Crystal & Symmetry & Method & V/N [Å^3/atom] \\
\hline
SrCaN4 (strontium calcium nitride) & No. 5 & PBEsol & 13.7 \\